Calculated properties

PET-OMAD-S (machine-learned potential) gives Al3PN2 (space group P3m1, No. 156) a VRH shear modulus G of 68.16 GPa, a Hill Young's modulus EH of 175.1 GPa, a second-order elastic constant C11 of 222.8 GPa, a second-order elastic constant C12 of 87.62 GPa, a second-order elastic constant C13 of 73.20 GPa and a second-order elastic constant C33 of 315.6 GPa.
HSE06 gives La2RuPd (space group P4/mmm, No. 123) a calculated bandgap energy of 0.0 eV.
SevenNet-l3i5 (machine-learned potential) predicts that Hf2CS (space group R-3m, No. 166) has a VRH shear modulus G of 82.13 GPa, a Hill Young's modulus EH of 211.1 GPa, an E − E(P63/mmc) of 44.16 meV/atom, a Poisson's ratio (Hill) of 0.285, a polycrystalline longitudinal sound velocity of 4.960 km s⁻¹ and a transverse sound velocity vt of the polycrystalline aggregate of 2.720 km s⁻¹.
LDA gives RbLi2BiBr3Cl3 (space group P1, No. 1) (under biaxial strain of -1% in the (100) plane) a strain energy Es of 0.530 meV/atom and an average of the two in-plane principal stresses (tension taken as positive) of -0.296 GPa.
MACE-MPA-0 (machine-learned potential) gives ordered YGa0.5Al0.5 (space group Fm-3m, No. 225) a VRH shear modulus G of 32.28 GPa, a Hill Young's modulus EH of 83.00 GPa, a second-order elastic constant C11 of 90.23 GPa, a second-order elastic constant C12 of 51.67 GPa, a second-order elastic constant C44 of 45.59 GPa and a Poisson's ratio (Hill) of 0.286.
HSE06 predicts that AgPO3 (space group C2/m) has a calculated bandgap energy of 2.3 eV.
HSE06 gives TaMo4W (space group Amm2, No. 38) a calculated bandgap energy of 0.0 eV.
rev-vdW-DF2 gives Li2SnSTe2 (space group P3m1) a calculated bandgap energy of 0.0 eV.
r²SCAN gives CaCu2C2 (space group Fddd, No. 70) an E_form of 0.6 eV per atom.
r2SCAN+rVV10 gives Sr2TeI2 (space group P-3m1) (+2% biaxial strain in the (0001) plane) a calculated smallest valence-to-conduction band gap at the same k-point of 3.637 eV.
HSE06+BSE gives ordered Hf0.5Zr0.5O2 (space group Pc, No. 7) a binding energy Eb of the lowest-energy direct exciton of 0.587 eV, a photon energy of the first optically allowed exciton resonance of 5.278 eV and a n at 589 nm including e–h interaction of 2.300.
r²SCAN gives YInO3 (space group Pnma) (+0.75% shear strain between [001] and [010]) a static εr of 35. Experimentally, unstrained YInO3 (hexagonal, P63cm) has a static permittivity of 10 (298 K, impedance analysis).
revTPSS gives orthorhombic KNbO3 (under biaxial strain of -2.4% in the (001) plane) a calculated smallest valence-to-conduction band gap at the same k-point of 3.075 eV.
PET-OMAD-S (machine-learned potential) gives SrPdSi3 (space group I4mm, No. 107) a volume of 18 A^3/atom.
EAM (force field) predicts that Au3Ag2 (space group I4/mmm, No. 139) has a volume of 17 A^3/atom.
WC predicts that LaY2Al9 (space group R-3m, No. 166) has a mean density of states in a window of roughly ±0.4 eV centred on EF of 0.504 states/eV per atom.
r2SCAN+D3(BJ) gives B2PAs (space group P-4m2, No. 115) (external pressure of 12 GPa) a volume of 12 A^3/atom.
r2SCAN+D3(BJ) gives Ba2SbAsO7 (space group Imma) (remark: doubtful: it includes the strain energy of another functional's geometry) an E_form of -2.2 eV per atom.
MACE-MPA-0+D3(BJ) (machine-learned potential) predicts that Ca3ZnN2O (space group P4/mmm, No. 123) (remark: without LO-TO splitting) has a highest phonon wavenumber at q = 0 (without LO–TO splitting) of 685 cm⁻¹.
PET-MAD-S 1.6 (machine-learned potential) predicts that Li2ZnGeTe2Se2 (space group P1, No. 1) has an E_form of -0.8 eV per atom.
SevenNet-l3i5 (machine-learned potential) predicts that Ga3AlP3Sb (space group Cm) (remark: without LO-TO splitting) has a highest phonon wavenumber at q = 0 (without LO–TO splitting) of 373 cm⁻¹.
r²SCAN predicts that ScHfZr3 (space group Cm) (+0.8% biaxial strain in the (001) plane) has a volume of 23 A^3/atom.
PET-OMat-S (machine-learned potential) gives B20 MnSi (space group P213) (+1.5% biaxial strain in the (001) plane) a minimum optical phonon frequency ω_min at the Γ point (imaginary modes negative) of 190.8 cm⁻¹.
HSE06+D3 predicts that 2H-SnS2 has a volume of 23 A^3/atom.
MS2 predicts that NiIn2 (space group Fm-3m, No. 225) has an E_form of -0.2 eV per atom.
LDA gives Al4GeAs2Se (space group I-42m, No. 121) (remark: doubtful) a directionally averaged hole effective mass (harmonic mean) of 0.498 m0.
HISS predicts that BaSr2In (space group I4/mmm, No. 139) (remark: without LO-TO splitting) has a highest phonon wavenumber at q = 0 (without LO–TO splitting) of 104 cm⁻¹.
mBEEF gives Li2YO6I (space group R-3, No. 148) (external pressure of 4 GPa) a volume of 11 A^3/atom.
MS1 gives CaCuP (space group P63/mmc, No. 194) a mean density of states in a window of roughly ±0.2 eV centred on EF of 0.087 states/eV per atom.
r²SCAN gives In4AlP4As (space group Imm2) an a-axis lattice constant of 4.136 Å, a lattice constant b of 4.147 Å, a c lattice constant of 29.30 Å, a calculated density of 4.528 g/cm3 and a mean nearest-neighbour distance of 2.516 Å.
PBEsol predicts that Al6SbAsTe4 (space group C2/m) has a volume of 23 A^3/atom.
HSE06 gives Mg2PbSiSb4 (space group I-4, No. 82) an E_form of -0.1 eV per atom.